Calculated properties

We ran PBEsol on Al at the Au position in Nb₃AuN (R3̄m, rhombohedral) (substitution level 1/7) and found that its electronic DOS in a window of about ±0.4 eV centered on the Fermi energy is 0.771 states/eV per atom.

We ran vdW-DF-cx on Au substituting for Pd in Pd2B (Pnnm) (1 in 16) and found that its electronic DOS in a window of about ±0.4 eV centered on the Fermi energy is 0.263 states/eV per atom.

When W6SeS3 (Amm2) is calculated with r2SCAN+rVV10, the electronic DOS in a window of about ±0.4 eV centered on the Fermi energy is 0.690 states/eV per atom and the mixing energy relative to W₃S₂ and W₃Se₂ in the I4/mmm structure is 8.462 meV per atom.

When Sc at the Ti position (12-fold site) in Ti₂As (P31m, trigonal) (substitution level 1/18) is calculated with OFR2, the electronic DOS in a window of about ±0.4 eV centered on the Fermi energy is 0.864 states/eV per atom.

When Ti₄P₃ (I4̄3d, cubic) is calculated with rVV10, the electronic DOS in a window of about ±0.4 eV centered on the Fermi energy is 0.742 states/eV per atom.

We ran HSEsol on a neutral Cu vacancy in Sc2CuGa2 (C2/m) (30-atom cell) and found that its electronic DOS in a window of about ±0.4 eV centered on the Fermi energy is 0.474 states/eV per atom.

We ran HLE17 on Ir at the Co position (site 2 of 2) in Co₃Pd₅ (P4/mmm, tetragonal) (dopant: Ir, 8.33%) and found that its electronic DOS in a window of about ±0.4 eV centered on the Fermi energy is 0.638 states/eV per atom, its spin polarization around the Fermi energy is -55.44 %, its net spin magnetic moment per cell is 27.95 Bohr magnetons and its largest local spin magnetic moment μ_spin is 2.092 Bohr magnetons.

When TiTa₅C₃ (R3, rhombohedral) is calculated with WC, the electronic DOS in a window of about ±0.4 eV centered on the Fermi energy is 0.507 states/eV per atom.

We ran r2SCAN on NbW₇ (P4/mmm, tetragonal) and found that its electronic DOS in a window of about ±0.4 eV centered on the Fermi energy is 0.377 states/eV per atom.

When La₃Pt₈Ni (R3̄m, rhombohedral) is calculated with PBEsol, the electronic DOS in a window of about ±0.4 eV centered on the Fermi energy is 0.668 states/eV per atom.

We ran PBEsol on W at the Fe position (4-fold site) in Fe₃O₄ (Fd3̄m, cubic) (substitution level 1/12) and found that its electronic DOS in a window of about ±0.4 eV centered on the Fermi energy is 0.671 states/eV per atom, its spin polarization around the Fermi energy is -50.54 %, its net spin magnetic moment per cell is 47.83 Bohr magnetons and its largest local spin magnetic moment μ_spin is 3.646 Bohr magnetons.

When Ca₂LaAlN (P2/m, monoclinic) is calculated with HSE06, the electronic DOS in a window of about ±0.4 eV centered on the Fermi energy is 0.592 states/eV per atom.

When Mn at the Mg position (14-fold site) in Mg₄Sc₅Al (P4/mmm, tetragonal) (substitution level 1/16) is calculated with r2SCAN, the electronic DOS in a window of about ±0.4 eV centered on the Fermi energy is 0.821 states/eV per atom.

We ran GAM on a neutral V-on-Pd antisite (site 1 of 2) in VPd4Cu3 (Pmma) (32-atom cell) and found that its electronic DOS in a window of about ±0.4 eV centered on the Fermi energy is 0.776 states/eV per atom, its spin polarization around the Fermi energy is 41.73 %, its net spin magnetic moment per cell is 10.56 Bohr magnetons and its largest local spin magnetic moment μ_spin is 1.872 Bohr magnetons.

We ran PBEsol on Pd₂Au₂Al (I4/mmm, tetragonal) and found that its electronic DOS in a window of about ±0.4 eV centered on the Fermi energy is 0.311 states/eV per atom.

When Pt at the Ni position in Ni₂In₃ (P3̄m1, trigonal) (substitution level 1/12) is calculated with r2SCAN, the electronic DOS in a window of about ±0.4 eV centered on the Fermi energy is 0.325 states/eV per atom.

We ran HSE12 on Co₂CuSi₂ (P4/mbm, tetragonal) and found that its electronic DOS in a window of about ±0.4 eV centered on the Fermi energy is 0.186 states/eV per atom.

We ran vdW-DF3-opt1 on YRu₂Ga₂B (P4/mmm, tetragonal) and found that its electronic DOS in a window of about ±0.4 eV centered on the Fermi energy is 0.376 states/eV per atom.

When Cr at the Nb position in C40 NbSi₂ (dopant: Cr, 16.7%) is calculated with PBEsol, the electronic DOS in a window of about ±0.4 eV centered on the Fermi energy is 0.366 states/eV per atom.

We ran HSE06 on Au₃In₂Sb (C2/m, monoclinic) (remark: doubtful) and found that its electronic DOS in a window of about ±0.4 eV centered on the Fermi energy is 0.331 states/eV per atom.

When Sn at the Pd position in Pd₂In₃ (P3̄m1, trigonal) (dopant: Sn, 25%) is calculated with HSE06, the electronic DOS in a window of about ±0.4 eV centered on the Fermi energy is 0.377 states/eV per atom.

When a neutral Zn vacancy (site 3 of 3) in MgPd₆Zn₅ (Cmmm, orthorhombic) (36-site supercell) is calculated with HSEsol, the electronic DOS in a window of about ±0.4 eV centered on the Fermi energy is 0.188 states/eV per atom.

When a neutral Cu vacancy in ScCoCuSn (F4̄3m, cubic) (32-site supercell) is calculated with r2SCAN+rVV10 (remark: doubtful: the cells may differ in a second way, such as a distortion that only some of them made, so their differences needn't come from the stated change), the electronic DOS in a window of about ±0.4 eV centered on the Fermi energy is 0.501 states/eV per atom.

When a neutral Ta antisite on the Hf site (next to 3 S and 3 Se) in Hf₂TaS₂Se₄ (P3m1, trigonal) (36-site supercell) is calculated with rVV10, the electronic DOS in a window of about ±0.4 eV centered on the Fermi energy is 0.370 states/eV per atom.

We ran LDA on Y2Co2Sn (P2/m) and found that its electronic DOS in a window of about ±0.4 eV centered on the Fermi energy is 0.953 states/eV per atom, its spin polarization around the Fermi energy is -16.79 % and its largest local spin magnetic moment μ_spin is 0.761 Bohr magnetons.

We ran r2SCAN+D3(BJ)-ATM on a neutral O interstitial in CaSb3 (C2/m) (32-atom cell) (remark: doubtful: the cells may differ in a second way, such as a distortion that only some of them made, so their differences needn't come from the stated change) and found that its electronic DOS in a window of about ±0.4 eV centered on the Fermi energy is 0.124 states/eV per atom.

We ran PBEsol on ScTiCu₄InGa (P4/mmm, tetragonal) and found that its electronic DOS in a window of about ±0.4 eV centered on the Fermi energy is 0.649 states/eV per atom and its mixing energy relative to ScTiCu₄In₂ and ScTiCu₄Ga₂ in the P4/mmm structure is 20.23 meV per atom.

We ran PBEsol on MgZr₆Sn (P6̄m2, hexagonal) and found that its electronic DOS in a window of about ±0.4 eV centered on the Fermi energy is 0.901 states/eV per atom, its G_VRH is 44.82 GPa, its polycrystalline Young's modulus (Hill) is 116.8 GPa, its elastic tensor component C11 is 158.8 GPa, its elastic tensor component C12 is 73.93 GPa and its elastic tensor component C13 is 59.79 GPa.

We ran PBEsol on a neutral Fe antisite on the Ni site in FePt₄Ni₄ (I4/mmm, tetragonal) (27-site supercell) and found that its electronic DOS in a window of about ±0.4 eV centered on the Fermi energy is 1.018 states/eV per atom, its spin polarization around the Fermi energy is -26.27 %, its net spin magnetic moment per cell is 23.07 Bohr magnetons and its largest local spin magnetic moment μ_spin is 3.010 Bohr magnetons.

When a neutral W vacancy in V11W2 (R-3m) (52-atom cell) is calculated with PBEsol, the electronic DOS in a window of about ±0.4 eV centered on the Fermi energy is 1.115 states/eV per atom.

When Ta substituting for Ga in Cr2GaC MAX phase (P63/mmc) (1 in 8) is calculated with r2SCAN (remark: doubtful), the electronic DOS in a window of about ±0.4 eV centered on the Fermi energy is 0.615 states/eV per atom, the spin polarization around the Fermi energy is 27.57 %, the net spin magnetic moment per cell is 13.46 Bohr magnetons and the largest local spin magnetic moment μ_spin is 2.142 Bohr magnetons.

We ran HSE06 on Zr at the Ti position in Ba₂TiFeO₆ (Fm3̄m, cubic) (substitution level 1/4) and found that its electronic DOS in a window of about ±0.4 eV centered on the Fermi energy is 0.103 states/eV per atom, its spin polarization around the Fermi energy is 85.52 %, its net spin magnetic moment per cell is 16 Bohr magnetons and its largest local spin magnetic moment μ_spin is 3.978 Bohr magnetons.